* LiScBr4 [P2/m]: r2SCAN meta-GGA (remark: doubtful: it includes the strain energy of another functional's geometry) ΔEf -2.01 eV/atom
* TiHf4AlC2 [P-6m2, no. 187]: HSE06 hybrid DFT ΔEf -0.64 eV/atom